Simulation summary

Q³ α-cristobalite SiO2(101) surface (4.9 SiOH nm⁻²), band of the Si-O stretch of OH bonded to Si (mixed with the motion of the slab's own bonds; bend of OH bonded to Si; the higher in wavenumber of 2 such; one mode per cell) at the reacting site after the step O-HfI3* + H → O-HfI2* + HI (earlier: HfI4 binds at O-H and loses I as HI), 1.6 nm² per periodic cell | PBEsol (remark: such values missed their lab check in r2SCAN+rVV10; the product may have lower forms) | harmonic wavenumber: 947 cm-1